Computed values

Pt(CH3)2 + SiH2Cl2 → Pt(SiH2Cl)(CH3)2Cl (gas phase, oxidative addition) by transition-state theory with Eckart tunneling on PW6B95-D3(BJ)//ωB97X-D3(BJ) (remark: the same calculation in ωB97M-V missed its lab check on rates; overstated, as the saddle lies below the reactants; may be far slower at low pressure) → log10 of the high-pressure-limit rate constant (cm³ molecule⁻¹ s⁻¹) at 100 °C -9.6, log10 of the high-pressure-limit rate constant (cm³ molecule⁻¹ s⁻¹) at 200 °C -9.7, log10 of the high-pressure-limit rate constant (cm³ molecule⁻¹ s⁻¹) at 300 °C -10.4, log10 of the high-pressure-limit rate constant (cm³ molecule⁻¹ s⁻¹) at 400 °C -11.0
gas-phase reaction C6H5NH2 + Si(CH3)(OSiH3)3 → CH4 + Si(OSiH3)3(NHC6H5), second reactant: a molecular model of a methyl; surface modeled: a low-k organosilicate by transition-state theory with Eckart tunneling on ωB97M-V//ωB97X-D3(BJ) (remark: not checked against measurements) → log10 of the high-pressure-limit rate constant (cm³ molecule⁻¹ s⁻¹) at 100 °C -44.3, log10 of the high-pressure-limit rate constant (cm³ molecule⁻¹ s⁻¹) at 200 °C -38.7, log10 of the high-pressure-limit rate constant (cm³ molecule⁻¹ s⁻¹) at 300 °C -34.9, log10 of the high-pressure-limit rate constant (cm³ molecule⁻¹ s⁻¹) at 400 °C -32.1
gas-phase reaction Al(CH3)3 + Si(NH2)4 → Al(NHSi(NH2)3)(CH3)2 + CH4, second reactant: a molecular model of an amino group; surface modeled: silicon nitride by transition-state theory with Eckart tunneling on r²SCAN-D4//ωB97X-D3(BJ) (remark: not checked against measurements) → log10 of the high-pressure-limit rate constant (cm³ molecule⁻¹ s⁻¹) at 100 °C -14.1, log10 of the high-pressure-limit rate constant (cm³ molecule⁻¹ s⁻¹) at 200 °C -14.1, log10 of the high-pressure-limit rate constant (cm³ molecule⁻¹ s⁻¹) at 300 °C -14.2, log10 of the high-pressure-limit rate constant (cm³ molecule⁻¹ s⁻¹) at 400 °C -14.1
ligand-exchange reaction MoF6 + Al(N(CH3)2)3 → Mo(N(CH3)2)F5 + Al(N(CH3)2)2F in the gas phase by transition-state theory with Eckart tunneling on r²SCAN-D4//ωB97X-D3(BJ) (remark: not checked against measurements; overstated, as the saddle lies below the reactants) → log10 of the high-pressure-limit rate constant (cm³ molecule⁻¹ s⁻¹) at 100 °C -9.7, log10 of the high-pressure-limit rate constant (cm³ molecule⁻¹ s⁻¹) at 200 °C -9.9, log10 of the high-pressure-limit rate constant (cm³ molecule⁻¹ s⁻¹) at 300 °C -10.4, log10 of the high-pressure-limit rate constant (cm³ molecule⁻¹ s⁻¹) at 400 °C -11.0
gas-phase proton-transfer reaction SiH2Cl2 + HN(CH3)2 → SiHCl2N(CH3)2 + H2 by transition-state theory with Eckart tunneling on PBE0-D3(BJ)//ωB97X-D3(BJ) (remark: the same calculation in ωB97M-V missed its lab check on rates) → log10 of the high-pressure-limit rate constant (cm³ molecule⁻¹ s⁻¹) at 100 °C -28.4, log10 of the high-pressure-limit rate constant (cm³ molecule⁻¹ s⁻¹) at 200 °C -25.6, log10 of the high-pressure-limit rate constant (cm³ molecule⁻¹ s⁻¹) at 300 °C -23.7, log10 of the high-pressure-limit rate constant (cm³ molecule⁻¹ s⁻¹) at 400 °C -22.3
gas-phase reaction MoO2Cl2 + C6H5OH → MoO2(OC6H5)Cl + HCl, second reactant: a molecular model of a phenolic hydroxyl; surface modeled: an oxidised carbon mask, or a resist by transition-state theory with Eckart tunneling on ωB97M-V//ωB97X-D3(BJ) (remark: not checked against measurements) → log10 of the high-pressure-limit rate constant (cm³ molecule⁻¹ s⁻¹) at 100 °C -21.2, log10 of the high-pressure-limit rate constant (cm³ molecule⁻¹ s⁻¹) at 200 °C -20.0, log10 of the high-pressure-limit rate constant (cm³ molecule⁻¹ s⁻¹) at 300 °C -19.2, log10 of the high-pressure-limit rate constant (cm³ molecule⁻¹ s⁻¹) at 400 °C -18.6
gas-phase reaction RuO4 + Si(NH2)(OSiH3)3 → RuO3(OSi(OSiH3)3)(NH2), second reactant: a molecular model of an amino group on oxide; surface modeled: silicon oxynitride by transition-state theory with Eckart tunneling on PBE0-D3(BJ)//ωB97X-D3(BJ) (ωB97X-V for some structures) (remark: not checked against measurements; one step's saddle wasn't found in DFT) → log10 of the high-pressure-limit rate constant (cm³ molecule⁻¹ s⁻¹) at 100 °C -27.0, log10 of the high-pressure-limit rate constant (cm³ molecule⁻¹ s⁻¹) at 200 °C -24.7, log10 of the high-pressure-limit rate constant (cm³ molecule⁻¹ s⁻¹) at 300 °C -23.3, log10 of the high-pressure-limit rate constant (cm³ molecule⁻¹ s⁻¹) at 400 °C -22.2
gas-phase proton-transfer reaction SiHCl3 + HCl → SiCl4 + H2 by transition-state theory with Eckart tunneling on ωB97M-V//ωB97X-D3(BJ) (remark: this method missed its lab check on rates) → log10 of the high-pressure-limit rate constant (cm³ molecule⁻¹ s⁻¹) at 100 °C -38.0, log10 of the high-pressure-limit rate constant (cm³ molecule⁻¹ s⁻¹) at 200 °C -32.7, log10 of the high-pressure-limit rate constant (cm³ molecule⁻¹ s⁻¹) at 300 °C -29.3, log10 of the high-pressure-limit rate constant (cm³ molecule⁻¹ s⁻¹) at 400 °C -26.8
gas-phase abstraction MoO2(acac)2 + H → MoO2(CH3C(O)CHC(CH2)O)(acac) + H2, acac: acetylacetonate by transition-state theory with Eckart tunneling on r²SCAN-D4//ωB97X-D3(BJ) (remark: not checked against measurements) → log10 of the high-pressure-limit rate constant (cm³ molecule⁻¹ s⁻¹) at 100 °C -11.0, log10 of the high-pressure-limit rate constant (cm³ molecule⁻¹ s⁻¹) at 200 °C -10.9, log10 of the high-pressure-limit rate constant (cm³ molecule⁻¹ s⁻¹) at 300 °C -10.9, log10 of the high-pressure-limit rate constant (cm³ molecule⁻¹ s⁻¹) at 400 °C -10.8
gas-phase protolysis MoO2Cl2 + HN(CH3)2 → MoO2(N(CH3)2)Cl + HCl by transition-state theory with Eckart tunneling on CCSD(T)//ωB97X-D3(BJ) (remark: the same calculation in ωB97M-V missed its lab check on rates; its basis overbinds saddles with such heavy atoms, so the barrier is probably too low) → log10 of the high-pressure-limit rate constant (cm³ molecule⁻¹ s⁻¹) at 100 °C -19.8, log10 of the high-pressure-limit rate constant (cm³ molecule⁻¹ s⁻¹) at 200 °C -18.7, log10 of the high-pressure-limit rate constant (cm³ molecule⁻¹ s⁻¹) at 300 °C -17.9, log10 of the high-pressure-limit rate constant (cm³ molecule⁻¹ s⁻¹) at 400 °C -17.4
gas-phase reaction C6H5NH2 + Si(OCH3)(OSiH3)3 → CH3OH + Si(OSiH3)3(NHC6H5), second reactant: a molecular model of a methoxy group; surface modeled: silica by transition-state theory with Eckart tunneling on ωB97M-V//ωB97X-D3(BJ) (remark: not checked against measurements) → log10 of the high-pressure-limit rate constant (cm³ molecule⁻¹ s⁻¹) at 100 °C -36.1, log10 of the high-pressure-limit rate constant (cm³ molecule⁻¹ s⁻¹) at 200 °C -32.3, log10 of the high-pressure-limit rate constant (cm³ molecule⁻¹ s⁻¹) at 300 °C -29.8, log10 of the high-pressure-limit rate constant (cm³ molecule⁻¹ s⁻¹) at 400 °C -28.0
insertion channel of the gas-phase SiCl2 + MoF6 reaction leading to Mo(SiCl2F)F5 by transition-state theory with Eckart tunneling on CCSD(T)//ωB97X-D3(BJ) (remark: the same calculation in ωB97M-V missed its lab check on rates; may be far slower at low pressure; its basis overbinds saddles with such heavy atoms, so the barrier is probably too low) → log10 of the high-pressure-limit rate constant (cm³ molecule⁻¹ s⁻¹) at 100 °C -20.0, log10 of the high-pressure-limit rate constant (cm³ molecule⁻¹ s⁻¹) at 200 °C -18.8, log10 of the high-pressure-limit rate constant (cm³ molecule⁻¹ s⁻¹) at 300 °C -17.9, log10 of the high-pressure-limit rate constant (cm³ molecule⁻¹ s⁻¹) at 400 °C -17.4
vapor-phase conversion of Rh(CH2CHCH2)3 and Si2H6 into RhH(CH2CHCH2)2 and CH2CHCH2SiH2SiH3 by exchange of ligands by transition-state theory with Eckart tunneling on PW6B95-D3(BJ)//ωB97X-D3(BJ) (remark: not checked against measurements; part of the path wasn't followed, so the barrier may be higher) → log10 of the high-pressure-limit rate constant (cm³ molecule⁻¹ s⁻¹) at 100 °C -28.4, log10 of the high-pressure-limit rate constant (cm³ molecule⁻¹ s⁻¹) at 200 °C -25.5, log10 of the high-pressure-limit rate constant (cm³ molecule⁻¹ s⁻¹) at 300 °C -23.6, log10 of the high-pressure-limit rate constant (cm³ molecule⁻¹ s⁻¹) at 400 °C -22.3
the gas-phase protolysis MoF6 + HCOOH → Mo(HCOO)F5 + HF by transition-state theory with Eckart tunneling on r²SCAN-D4//ωB97X-D3(BJ) (ωB97X-V for some structures) (remark: the same calculation in ωB97M-V missed its lab check on rates) → log10 of the high-pressure-limit rate constant (cm³ molecule⁻¹ s⁻¹) at 100 °C -20.1, log10 of the high-pressure-limit rate constant (cm³ molecule⁻¹ s⁻¹) at 200 °C -18.8, log10 of the high-pressure-limit rate constant (cm³ molecule⁻¹ s⁻¹) at 300 °C -17.9, log10 of the high-pressure-limit rate constant (cm³ molecule⁻¹ s⁻¹) at 400 °C -17.2
gas-phase reaction Si(CH3)3(NHSi(CH3)3) + cyclo[OSiH2OSiH2OSiH2] → Si(CH3)3(NHSiH2OSiH2OSiH2OSi(CH3)3), second reactant: a molecular model of a siloxane ring of three Si; surface modeled: silica by transition-state theory with Eckart tunneling on r²SCAN-D4//ωB97X-D3(BJ) (remark: not checked against measurements) → log10 of the high-pressure-limit rate constant (cm³ molecule⁻¹ s⁻¹) at 100 °C -32.9, log10 of the high-pressure-limit rate constant (cm³ molecule⁻¹ s⁻¹) at 200 °C -29.6, log10 of the high-pressure-limit rate constant (cm³ molecule⁻¹ s⁻¹) at 300 °C -27.4, log10 of the high-pressure-limit rate constant (cm³ molecule⁻¹ s⁻¹) at 400 °C -25.8
gas-phase protolysis Rh(CH2CHCHCH2)Cp + HCOOH → Rh(CH2CHCHCH2)(HCOO) + CpH by transition-state theory with Eckart tunneling on ωB97M-V//ωB97X-D3(BJ) (remark: this method missed its lab check on rates) → log10 of the high-pressure-limit rate constant (cm³ molecule⁻¹ s⁻¹) at 100 °C -31.0, log10 of the high-pressure-limit rate constant (cm³ molecule⁻¹ s⁻¹) at 200 °C -27.6, log10 of the high-pressure-limit rate constant (cm³ molecule⁻¹ s⁻¹) at 300 °C -25.4, log10 of the high-pressure-limit rate constant (cm³ molecule⁻¹ s⁻¹) at 400 °C -23.7
the gas-phase oxidative addition Ir(acac)(CO)2 + N2H4 → Ir(acac)(NH2)2(CO)2, acac: acetylacetonate by transition-state theory with Eckart tunneling on PBE0-D3(BJ)//ωB97X-D3(BJ) (remark: the same calculation in ωB97M-V missed its lab check on rates; spin-contaminated; may be far slower at low pressure) → log10 of the high-pressure-limit rate constant (cm³ molecule⁻¹ s⁻¹) at 100 °C -42.4, log10 of the high-pressure-limit rate constant (cm³ molecule⁻¹ s⁻¹) at 200 °C -36.4, log10 of the high-pressure-limit rate constant (cm³ molecule⁻¹ s⁻¹) at 300 °C -32.5, log10 of the high-pressure-limit rate constant (cm³ molecule⁻¹ s⁻¹) at 400 °C -29.7
the gas-phase protolysis Ir(EtCp)(chd) + HCOOH → Ir(HCOO)(chd) + EtCpH, EtCpH: 1-ethylcyclopentadiene, chd: 1,3-cyclohexadiene by transition-state theory with Eckart tunneling on PBE0-D3(BJ)//ωB97X-D3(BJ) (remark: the same calculation in ωB97M-V missed its lab check on rates) → log10 of the high-pressure-limit rate constant (cm³ molecule⁻¹ s⁻¹) at 100 °C -33.8, log10 of the high-pressure-limit rate constant (cm³ molecule⁻¹ s⁻¹) at 200 °C -29.8, log10 of the high-pressure-limit rate constant (cm³ molecule⁻¹ s⁻¹) at 300 °C -27.2, log10 of the high-pressure-limit rate constant (cm³ molecule⁻¹ s⁻¹) at 400 °C -25.3
gas-phase silylation Pt(MeCp)(CH3)3 + SiH4 → Pt(SiH3)(CH3)3 + MeCpH, MeCpH: 1-methylcyclopentadiene by transition-state theory with Eckart tunneling on PW6B95-D3(BJ)//ωB97X-D3(BJ) (remark: not checked against measurements) → log10 of the high-pressure-limit rate constant (cm³ molecule⁻¹ s⁻¹) at 100 °C -33.7, log10 of the high-pressure-limit rate constant (cm³ molecule⁻¹ s⁻¹) at 200 °C -29.6, log10 of the high-pressure-limit rate constant (cm³ molecule⁻¹ s⁻¹) at 300 °C -26.8, log10 of the high-pressure-limit rate constant (cm³ molecule⁻¹ s⁻¹) at 400 °C -24.8
protolysis reaction Al(CH3)3(g) + CH3CH(CH3)OH(g) → Al(CH3CH(CH3)O)(CH3)2(g) + CH4(g) by transition-state theory with Eckart tunneling on PW6B95-D3(BJ)//ωB97X-D3(BJ) (remark: the same calculation in ωB97M-V missed its lab check on rates; overstated, as the saddle lies below the reactants) → log10 of the high-pressure-limit rate constant (cm³ molecule⁻¹ s⁻¹) at 100 °C -12.5, log10 of the high-pressure-limit rate constant (cm³ molecule⁻¹ s⁻¹) at 200 °C -13.0, log10 of the high-pressure-limit rate constant (cm³ molecule⁻¹ s⁻¹) at 300 °C -13.4, log10 of the high-pressure-limit rate constant (cm³ molecule⁻¹ s⁻¹) at 400 °C -13.6
vapor-phase conversion of SiCl4 and SiH(CH3)3 into SiHCl3 and SiCl(CH3)3 by exchange of ligands by transition-state theory with Eckart tunneling on ωB97M-V//ωB97X-D3(BJ) (remark: not checked against measurements) → log10 of the high-pressure-limit rate constant (cm³ molecule⁻¹ s⁻¹) at 100 °C -37.7, log10 of the high-pressure-limit rate constant (cm³ molecule⁻¹ s⁻¹) at 200 °C -32.7, log10 of the high-pressure-limit rate constant (cm³ molecule⁻¹ s⁻¹) at 300 °C -29.4, log10 of the high-pressure-limit rate constant (cm³ molecule⁻¹ s⁻¹) at 400 °C -27.1
protolysis reaction IrF6(g) + HN(CH3)2(g) → Ir(N(CH3)2)F5(g) + HF(g) by transition-state theory with Eckart tunneling on PW6B95-D3(BJ)//ωB97X-D3(BJ) (remark: the same calculation in ωB97M-V missed its lab check on rates; needs a change of spin, so may be far slower; strong spin-orbit coupling is left out) → common logarithm of the quartet-path rate coefficient (cm³ molec⁻¹ s⁻¹) in the high-pressure limit (HPL) at 100 °C -14.8, common logarithm of the quartet-path rate coefficient (cm³ molec⁻¹ s⁻¹) in the high-pressure limit (HPL) at 200 °C -14.3, common logarithm of the quartet-path rate coefficient (cm³ molec⁻¹ s⁻¹) in the high-pressure limit (HPL) at 300 °C -13.9, common logarithm of the quartet-path rate coefficient (cm³ molec⁻¹ s⁻¹) in the high-pressure limit (HPL) at 400 °C -13.6
gas-phase silylation Ni(CH2CHCH2)Cp + Si2H6 → Ni(SiH3)Cp + SiH3CH2CHCH2 by transition-state theory with Eckart tunneling on PW6B95-D3(BJ)//ωB97X-D3(BJ) (remark: not checked against measurements; needs a change of spin, so may be far slower) → singlet-channel log₁₀[k_∞(100 °C)/(cm³ molecule⁻¹ s⁻¹)] -22.7, singlet-channel log₁₀[k_∞(200 °C)/(cm³ molecule⁻¹ s⁻¹)] -21.0, singlet-channel log₁₀[k_∞(300 °C)/(cm³ molecule⁻¹ s⁻¹)] -19.8, singlet-channel log₁₀[k_∞(400 °C)/(cm³ molecule⁻¹ s⁻¹)] -19.0
the gas-phase silylation RhCl(CO)2 + SiH2Cl2 → Rh(SiHCl2)(CO)2 + HCl by transition-state theory with Eckart tunneling on CCSD(T)//ωB97X-D3(BJ) (remark: not checked against measurements; a lower saddle may exist; its basis overbinds saddles with such heavy atoms, so the barrier is probably too low) → log10 of the high-pressure-limit rate constant (cm³ molecule⁻¹ s⁻¹) at 100 °C -14.7, log10 of the high-pressure-limit rate constant (cm³ molecule⁻¹ s⁻¹) at 200 °C -14.7, log10 of the high-pressure-limit rate constant (cm³ molecule⁻¹ s⁻¹) at 300 °C -14.6, log10 of the high-pressure-limit rate constant (cm³ molecule⁻¹ s⁻¹) at 400 °C -14.6
IrCl(CO)2 + H2 → IrH2Cl(CO)2 (gas phase, oxidative addition) by transition-state theory with Eckart tunneling on r²SCAN-D4//ωB97X-D3(BJ) (remark: the same calculation in ωB97M-V missed its lab check on rates; overstated, as the saddle lies below the reactants; may be far slower at low pressure) → log10 of the high-pressure-limit rate constant (cm³ molecule⁻¹ s⁻¹) at 100 °C -9.7, log10 of the high-pressure-limit rate constant (cm³ molecule⁻¹ s⁻¹) at 200 °C -10.1, log10 of the high-pressure-limit rate constant (cm³ molecule⁻¹ s⁻¹) at 300 °C -10.3, log10 of the high-pressure-limit rate constant (cm³ molecule⁻¹ s⁻¹) at 400 °C -10.5
gas-phase reaction RuO4 + HOSiH2OSiH2OH → RuO3(OSiH2OSiH2OH)(OH), path: proton relay through the neighboring OH; second reactant: a molecular model of a pair of neighbouring silanols; surface modeled: silica by transition-state theory with Eckart tunneling on r²SCAN-D4//ωB97X-D3(BJ) (remark: not checked against measurements; the direct proton transfer may be lower) → log10 of the high-pressure-limit rate constant (cm³ molecule⁻¹ s⁻¹) at 100 °C -30.1, log10 of the high-pressure-limit rate constant (cm³ molecule⁻¹ s⁻¹) at 200 °C -27.1, log10 of the high-pressure-limit rate constant (cm³ molecule⁻¹ s⁻¹) at 300 °C -25.2, log10 of the high-pressure-limit rate constant (cm³ molecule⁻¹ s⁻¹) at 400 °C -23.8
gas-phase oxidative addition Rh(C2H4)Cp + CH4 → RhH(C2H4)(CH3)Cp by transition-state theory with Eckart tunneling on PW6B95-D3(BJ)//ωB97X-D3(BJ) (remark: the same calculation in ωB97M-V missed its lab check on rates; may be far slower at low pressure) → log10 of the high-pressure-limit rate constant (cm³ molecule⁻¹ s⁻¹) at 100 °C -14.9, log10 of the high-pressure-limit rate constant (cm³ molecule⁻¹ s⁻¹) at 200 °C -14.5, log10 of the high-pressure-limit rate constant (cm³ molecule⁻¹ s⁻¹) at 300 °C -14.2, log10 of the high-pressure-limit rate constant (cm³ molecule⁻¹ s⁻¹) at 400 °C -14.0
the gas-phase oxidative addition CuCl + SiH2Cl2 → Cu(SiH2Cl)Cl2 by transition-state theory with Eckart tunneling on PBE0-D3(BJ)//ωB97X-D3(BJ) (remark: the same calculation in ωB97M-V missed its lab check on rates; needs a change of spin, so may be far slower; may be far slower at low pressure; a path in another spin may be far faster) → log10(k_∞/cm³ molecule⁻¹ s⁻¹) at 100 °C on the triplet surface -43.1, log10(k_∞/cm³ molecule⁻¹ s⁻¹) at 200 °C on the triplet surface -36.7, log10(k_∞/cm³ molecule⁻¹ s⁻¹) at 300 °C on the triplet surface -32.5, log10(k_∞/cm³ molecule⁻¹ s⁻¹) at 400 °C on the triplet surface -29.5
H + VOCl3 → HCl + VOCl2 (abstraction, gas phase) by transition-state theory with Eckart tunneling on PW6B95-D3(BJ)//ωB97X-D3(BJ) (remark: not checked against measurements; a lower saddle may exist) → log10 of the high-pressure-limit rate constant (cm³ molecule⁻¹ s⁻¹) at 100 °C -11.3, log10 of the high-pressure-limit rate constant (cm³ molecule⁻¹ s⁻¹) at 200 °C -10.9, log10 of the high-pressure-limit rate constant (cm³ molecule⁻¹ s⁻¹) at 300 °C -10.7, log10 of the high-pressure-limit rate constant (cm³ molecule⁻¹ s⁻¹) at 400 °C -10.5
the gas-phase ligand exchange SiH3N(CH3)2 + Al(CH3)2Cl → SiH2ClN(CH3)2 + AlH(CH3)2 by transition-state theory with Eckart tunneling on PW6B95-D3(BJ)//ωB97X-D3(BJ) (remark: not checked against measurements) → log10 of the high-pressure-limit rate constant (cm³ molecule⁻¹ s⁻¹) at 100 °C -20.9, log10 of the high-pressure-limit rate constant (cm³ molecule⁻¹ s⁻¹) at 200 °C -19.9, log10 of the high-pressure-limit rate constant (cm³ molecule⁻¹ s⁻¹) at 300 °C -19.2, log10 of the high-pressure-limit rate constant (cm³ molecule⁻¹ s⁻¹) at 400 °C -18.6
the gas-phase ligand exchange RhCl(CO)2 + AlH(CH3)2 → RhH(CO)2 + Al(CH3)2Cl by transition-state theory with Eckart tunneling on PW6B95-D3(BJ)//ωB97X-D3(BJ) (remark: not checked against measurements; in ωB97M-V at 300 °C it's limited by collisions, so only an upper bound; overstated, as the saddle lies below the reactants; the pair may be trapped as a complex) → log10 of the high-pressure-limit rate constant (cm³ molecule⁻¹ s⁻¹) at 100 °C -9.5, log10 of the high-pressure-limit rate constant (cm³ molecule⁻¹ s⁻¹) at 200 °C -9.4, log10 of the high-pressure-limit rate constant (cm³ molecule⁻¹ s⁻¹) at 300 °C -9.4, log10 of the high-pressure-limit rate constant (cm³ molecule⁻¹ s⁻¹) at 400 °C -9.4
gas-phase reaction Si(CH3)3(OCH3) + SiH(OSiH3)3 → Si(CH3)3(Si(OSiH3)3) + CH3OH, second reactant: a molecular model of a hydride; surface modeled: silica by transition-state theory with Eckart tunneling on PW6B95-D3(BJ)//ωB97X-D3(BJ) (remark: not checked against measurements) → log10 of the high-pressure-limit rate constant (cm³ molecule⁻¹ s⁻¹) at 100 °C -53.2, log10 of the high-pressure-limit rate constant (cm³ molecule⁻¹ s⁻¹) at 200 °C -45.3, log10 of the high-pressure-limit rate constant (cm³ molecule⁻¹ s⁻¹) at 300 °C -40.1, log10 of the high-pressure-limit rate constant (cm³ molecule⁻¹ s⁻¹) at 400 °C -36.4